First-principles data

Formula, Space group, Case, Functional, Remark, Result
LaAsTe, Pnma, Cl_i, a hydrogen-like model (on r2SCAN's band mass), a hydrogen-like estimate, donor ionization energy ΔED from the conduction band edge 0.01 eV; depth ΔE of the deepest defect level from the closer of Ec and Ev 0.01 eV
La2NHCl2, Ibam, V_N, "r2SCAN, against HSE06's band edges", -, donor ionization energy ΔED from the conduction band edge 0.43 eV; depth ΔE of the deepest defect level from the closer of Ec and Ev 1.44 eV
Ag2CdSnSe3S, Cm, Cu_i, a hydrogen-like model (on r2SCAN+rVV10's band mass), a hydrogen-like estimate, donor ionization energy ΔED from the conduction band edge 0.01 eV; depth ΔE of the deepest defect level from the closer of Ec and Ev 0.01 eV
C6H12O, Pc, As_O, "r2SCAN+rVV10, against HSE06's band edges", -, donor ionization energy ΔED from the conduction band edge 3.85 eV; EA − EV 4.58 eV; depth ΔE of the deepest defect level from the closer of Ec and Ev 3.31 eV; photon energy ħω_max at the maximum of the defect emission band 4.03 eV; classical carrier capture barrier ΔEb 7.33 eV
tetragonal perovskite strontium hafnium oxide, -, Fe_Hf, "r2SCAN, against HSE06's band edges", -, donor ionization energy ΔED from the conduction band edge 4.06 eV; EA − EV 1.80 eV; depth ΔE of the deepest defect level from the closer of Ec and Ev 1.80 eV
Al2GeTe, I-42d, Sn on Te's site, "r2SCAN+rVV10, against HSE06's band edges", -, donor ionization energy ΔED from the conduction band edge 1.56 eV; depth ΔE of the deepest defect level from the closer of Ec and Ev 0.69 eV
K2NiF4-type Ca2SiO4, I4/mmm, interstitial Fe, "r2SCAN, against HSE06's band edges", -, donor ionization energy ΔED from the conduction band edge 1.32 eV; EA − EV 5.32 eV; depth ΔE of the deepest defect level from the closer of Ec and Ev 2.97 eV
cubic perovskite strontium metasilicate, -, Cr_Si, "r2SCAN, against HSE06's band edges", -, donor ionization energy ΔED from the conduction band edge 3.89 eV; EA − EV 1.48 eV; depth ΔE of the deepest defect level from the closer of Ec and Ev 1.48 eV